Relaxed structures from a DFT study of an ordered monolayer of the thiol C8H18S (R-SH → RS* + ½ H2, R = octyl) on bare tetragonal W2N(001), of the β-Mo2N type

They can include metastable forms, forms that only their symmetry keeps from distorting, and reference structures, such as a clean host or a free molecule. Many lattices were held, and may come from another functional. Learned potentials proposed many of the starting structures, and made any amorphous part.

A slab (8 C, 17 H, 4 N, 1 S and 8 W atoms), relaxed in rev-vdW-DF2 with the first 6 atoms held:
38
Lattice="3.0256 -3.0256 0 3.0256 3.0256 0 0 0 36" pbc="T T F"
W 3.026 0 1
N 1.513 -1.513 1.143
W 0 0 1.286
W 1.513 1.513 2.96
N 3.026 0 3.103
W 1.513 -1.513 3.246
N 1.517 1.497 5.069
W 6.024 -0.007 5.151
W 3.029 -0.052 5.353
W 1.554 -1.449 7.047
W 1.599 1.345 7.158
N 5.957 -0.012 7.296
S 2.155 -0.123 9.134
H 5.881 0.008 9.865
C 0.786 -0.19 10.378
H 3.795 1.792 10.736
H 3.985 -1.206 11.139
C 1.032 0.786 11.522
H 2.064 0.658 11.9
H 5.063 0.685 12.311
C 3.076 -2.445 12.68
H 3.164 2.564 13.044
H 3.166 -0.444 13.503
C 3.303 -1.487 13.849
H 4.357 -1.559 14.18
H 4.353 1.331 14.71
C 2.383 -1.753 15.04
H 5.559 0.231 15.386
H 2.432 0.243 15.876
C 2.597 -0.798 16.215
H 3.655 -0.846 16.537
H 3.66 1.975 17.075
C 1.688 -1.092 17.408
H 4.882 0.893 17.742
H 1.712 0.906 18.291
C 1.885 -0.142 18.588
H 2.91 -0.208 18.989
H 1.188 -0.375 19.41

A slab (8 C, 17 H, 4 N, 1 S and 8 W atoms), relaxed in rev-vdW-DF2 with the first 6 atoms held:
38
Lattice="3.0256 -3.0256 0 3.0256 3.0256 0 0 0 36" pbc="T T F"
W 3.026 0 1
N 1.513 -1.513 1.143
W 0 0 1.286
W 1.513 1.513 2.96
N 3.026 0 3.103
W 1.513 -1.513 3.246
N 1.519 1.498 5.069
W 6.023 -0.005 5.151
W 3.028 -0.053 5.353
W 1.553 -1.453 7.048
W 1.6 1.341 7.159
N 5.956 -0.012 7.295
S 2.143 -0.133 9.14
H 5.869 0.055 9.855
C 0.762 -0.191 10.37
H 3.729 1.784 10.7
H 4.071 -1.236 11.171
C 1.036 0.747 11.539
H 2.046 0.542 11.942
H 5.047 0.813 12.275
C 3.035 -2.43 12.664
H 3.013 2.565 12.993
H 3.309 -0.475 13.559
C 3.322 -1.537 13.872
H 1.326 1.292 14.229
H 4.337 1.476 14.676
C 2.344 -1.744 15.027
H 5.389 0.217 15.327
H 2.572 0.194 15.967
C 2.633 -0.874 16.25
H 3.678 -1.039 16.575
H 3.674 2.036 17.092
C 1.692 -1.147 17.422
H 4.788 0.809 17.694
H 1.854 0.781 18.439
C 1.966 -0.294 18.659
H 2.992 -0.449 19.034
H 1.271 -0.542 19.476

A slab (8 C, 17 H, 4 N, 1 S and 8 W atoms), relaxed in rev-vdW-DF2 with the first 6 atoms held:
38
Lattice="3.0256 -3.0256 0 3.0256 3.0256 0 0 0 36" pbc="T T F"
W 3.026 0 1
N 1.513 -1.513 1.143
W 0 0 1.286
W 1.513 1.513 2.96
N 3.026 0 3.103
W 1.513 -1.513 3.246
N 1.516 1.498 5.067
W 6.024 -0.008 5.153
W 3.031 -0.051 5.355
W 1.552 -1.452 7.052
W 1.6 1.341 7.157
N 5.957 -0.018 7.297
S 2.151 -0.098 9.141
H 2.848 2.824 9.87
C 0.782 -0.023 10.385
H 3.806 -2.008 10.749
H 3.965 0.988 11.139
C 1.014 -1.005 11.526
H 2.044 -0.882 11.91
H 5.041 -0.91 12.305
C 3.052 2.226 12.678
H 3.133 -2.782 13.04
H 3.157 0.226 13.505
C 3.277 1.271 13.851
H 4.327 1.356 14.192
H 4.318 -1.57 14.696
C 2.344 1.527 15.034
H 5.505 -0.455 15.38
H 2.386 -0.466 15.879
C 2.56 0.576 16.211
H 3.62 0.618 16.526
H 3.632 -2.166 17.087
C 1.663 0.88 17.411
H 4.88 -1.109 17.748
H 1.632 -1.119 18.292
C 1.853 -0.079 18.586
H 2.89 -0.054 18.96
H 1.188 0.18 19.426

A slab (16 C, 34 H, 12 N, 2 S and 24 W atoms), relaxed in rev-vdW-DF2 with the first 18 atoms held:
88
Lattice="-3.0256 9.0769 0 -6.0513 0 0 0 0 36" pbc="T T F"
W -3.026 0 1
W -6.051 3.026 1
W -3.026 6.051 1
N -1.513 1.513 1.143
N -4.538 4.538 1.143
N -7.564 7.564 1.143
W 0 0 1.286
W -3.026 3.026 1.286
W -6.051 6.051 1.286
W -4.538 1.513 2.96
W -1.513 4.538 2.96
W -4.538 7.564 2.96
N -3.026 0 3.103
N -6.051 3.026 3.103
N -3.026 6.051 3.103
W -1.513 1.513 3.246
W -4.538 4.538 3.246
W -7.564 7.564 3.246
N -4.536 1.512 5.103
N -7.561 4.536 5.086
W -6.069 6.051 5.079
N -4.531 7.533 5.073
W -3.014 3.057 5.209
W -3.029 9.067 5.168
W -6.03 9.065 5.326
W -6.036 3.006 5.363
W -3.023 6.032 5.363
W -1.505 1.504 7.006
W -7.507 7.603 7.021
W -4.624 4.492 7.064
W -4.501 7.612 7.107
W -4.39 1.417 7.153
W -7.51 4.429 7.184
N -6.049 6.091 7.188
N -6.049 0.045 7.353
N -3.033 3.032 7.418
S -6.315 8.948 8.842
S -6.019 3.932 9.147
H -6.085 6.277 9.736
H -3.735 5.345 10.225
C -5.891 5.362 10.316
H -8.159 8.938 10.369
H -4.016 2.148 10.515
C -7.079 9.069 10.545
H -1.595 1.451 10.823
C -4.529 5.404 10.997
H -6.705 5.235 11.05
H -4.355 7.553 11.138
H -6.703 8.214 11.129
C -3.738 1.326 11.204
H -4.412 4.516 11.644
C -2.295 1.486 11.682
H -2.243 3.647 11.786
C -4.34 6.68 11.822
H -8.238 6.566 11.951
H -4.408 1.423 12.079
H -2.038 0.628 12.332
H -5.988 2.882 12.371
C -2.092 2.786 12.464
H -5.199 6.808 12.509
C -3.046 6.698 12.636
H -8.963 8.851 12.747
C -6.78 2.889 13.144
H -2.88 2.858 13.238
H -3.029 5.831 13.323
H -6.711 5.04 13.417
C -2.867 7.988 13.437
H -6.758 7.942 13.557
H -6.621 1.984 13.76
C -6.615 4.125 14.031
H -4.458 4.08 14.038
H -3.726 8.107 14.126
C -7.621 8.056 14.243
H -4.543 1.135 14.323
C -5.278 4.156 14.776
H -1.393 4.163 14.766
H -7.571 7.199 14.94
C -4.442 0.286 15.023
H -5.12 6.32 15.008
H -2.264 0.388 15.059
H -5.197 3.256 15.413
C -5.078 5.409 15.626
H -5.281 0.381 15.738
C -3.111 0.408 15.765
H -4.104 5.398 16.141
H -3.05 1.351 16.331
H -5.862 5.496 16.397
H -5.996 8.655 16.478

A slab (16 C, 34 H, 12 N, 2 S and 24 W atoms), relaxed in rev-vdW-DF2 with the first 18 atoms held:
88
Lattice="-3.0256 9.0769 0 -6.0513 0 0 0 0 36" pbc="T T F"
W -3.026 0 1
W -6.051 3.026 1
W -3.026 6.051 1
N -1.513 1.513 1.143
N -4.538 4.538 1.143
N -7.564 7.564 1.143
W 0 0 1.286
W -3.026 3.026 1.286
W -6.051 6.051 1.286
W -4.538 1.513 2.96
W -1.513 4.538 2.96
W -4.538 7.564 2.96
N -3.026 0 3.103
N -6.051 3.026 3.103
N -3.026 6.051 3.103
W -1.513 1.513 3.246
W -4.538 4.538 3.246
W -7.564 7.564 3.246
N -4.542 1.504 5.101
N -1.525 4.57 5.08
W -6.041 6.049 5.066
N -4.547 7.559 5.082
W -3.015 3.031 5.178
W -3.054 9.027 5.205
W -6.048 3.039 5.315
W -3.063 6.039 5.371
W -6.105 9.064 5.352
W -1.457 1.55 7.029
W -4.569 4.532 7.01
W -4.658 1.597 7.14
W -1.539 4.423 7.125
W -7.487 7.59 7.061
N -6.057 5.994 7.178
W -4.621 7.673 7.183
N -3.075 2.982 7.364
N -9.063 9.046 7.396
S -6.188 2.932 8.758
S -6.148 8.14 9.149
H -2.084 5.737 9.947
H -5.729 5.881 9.971
H -0.748 0.604 10.264
C -6.276 6.751 10.373
C -6.465 2.719 10.588
H -1.422 3.135 10.748
C -7.716 6.392 10.737
H -8.348 7.3 10.731
C -6.396 1.269 11.051
H -5.73 3.362 11.1
H -5.343 0.968 11.214
H -5.736 7.115 11.263
H -3.153 4.15 11.578
H -2.236 1.324 12.059
C -7.793 5.708 12.106
H -6.939 5.013 12.221
H -3.908 5.601 12.244
H -4.233 8.019 12.183
C -1.182 1.102 12.323
C -3.035 4.93 12.358
H -7.664 6.47 12.9
C -4.147 8.794 12.966
H -0.887 1.863 13.071
H -4.224 2.526 13.266
H -3.158 8.636 13.438
H -6.236 8.756 13.491
C -3.049 4.283 13.743
H -5.182 3.901 13.844
H -2.111 3.71 13.879
C -4.233 3.353 14.006
H -5.316 6.45 13.985
C -5.26 8.616 14.001
H -3.032 5.077 14.514
H -2.167 0.353 14.748
C -5.267 7.272 14.725
H -5.359 0.959 15.015
H -7.383 7.292 15.156
H -4.311 7.138 15.27
C -4.215 2.771 15.421
H -3.256 2.243 15.579
H -6.347 2.328 15.581
C -5.376 1.819 15.705
H -6.562 4.96 15.691
C -6.435 7.137 15.705
H -4.228 3.602 16.149
C -6.473 5.785 16.417
H -6.38 7.952 16.45
H -5.335 1.424 16.732
H -5.553 5.619 17.001
H -7.326 5.714 17.109

A slab (16 C, 34 H, 12 N, 2 S and 24 W atoms), relaxed in rev-vdW-DF2 with the first 18 atoms held:
88
Lattice="-3.0256 9.0769 0 -6.0513 0 0 0 0 36" pbc="T T F"
W -3.026 0 1
W -6.051 3.026 1
W -3.026 6.051 1
N -1.513 1.513 1.143
N -4.538 4.538 1.143
N -7.564 7.564 1.143
W 0 0 1.286
W -3.026 3.026 1.286
W -6.051 6.051 1.286
W -4.538 1.513 2.96
W -1.513 4.538 2.96
W -4.538 7.564 2.96
N -3.026 0 3.103
N -6.051 3.026 3.103
N -3.026 6.051 3.103
W -1.513 1.513 3.246
W -4.538 4.538 3.246
W -7.564 7.564 3.246
N -4.531 1.515 5.062
W -3.04 3.009 5.065
N -1.52 4.526 5.083
N -4.527 7.551 5.098
W -6.051 0.028 5.156
W -6.091 6.04 5.192
W -6.03 3.007 5.367
W -3.035 6.002 5.36
W -6.04 9.048 5.351
W -1.499 1.614 7.044
W -4.497 4.534 7.011
W -4.516 7.474 7.113
W -7.543 7.605 7.061
W -4.494 1.321 7.155
N -3.096 3.039 7.189
W -7.424 4.492 7.175
N -3.133 9.058 7.305
N -6.038 6.051 7.429
S -7.014 3.041 9.16
S -7.036 8.888 9.163
H -4.027 7.556 9.509
H -3.324 3.202 9.71
H -6.107 0.62 10.094
H -2.638 6.653 10.136
C -2.399 3.236 10.315
C -3.269 7.538 10.334
C -8.501 8.823 10.315
H -2.303 4.249 10.744
H -2.369 1.176 10.92
H -5.917 6.531 11.104
H -4.632 5.331 11.311
H -8.054 8.973 11.31
C -2.419 2.17 11.4
H -4.572 2.206 11.578
C -5.044 6.268 11.735
C -4.006 7.391 11.667
H -4.502 8.348 11.916
H -1.524 2.266 12.044
C -3.692 2.244 12.25
H -3.244 7.23 12.458
H -3.6 0.145 12.752
H -3.747 3.221 12.768
H -6.388 4.092 12.935
H -7.538 5.44 12.91
C -5.473 6.043 13.187
H -5.937 1.005 13.259
C -3.779 1.109 13.271
C -6.622 5.064 13.411
H -5.745 7.018 13.638
H -4.591 5.693 13.76
C -5.118 1.035 14.004
H -2.959 1.201 14.005
H -8.042 7.98 14.333
H -5.272 1.963 14.59
H -2.947 4.285 14.728
H -1.82 2.91 14.776
H -4.352 8.709 14.769
C -6.9 4.856 14.903
C -8.262 8.894 14.922
C -2.015 3.913 15.187
H -5.983 4.467 15.386
H -7.093 5.839 15.372
C -3.588 8.749 15.568
H -7.483 8.942 15.707
H -3.527 6.591 15.873
H -0.786 0.58 16.16
H -2.197 3.805 16.268
C -3.715 7.51 16.452
H -4.722 7.426 16.891
H -2.987 7.535 17.28
